At the r²SCAN+rVV10 level, monoclinic InSi2P in No. 4 shows a modulus of rigidity (G) of 47 GPa and a Young's modulus of 118 GPa.

According to r2SCAN, ScOs2B in Cmcm has a modulus of rigidity (G) of 137 GPa and a Young's modulus of 346 GPa.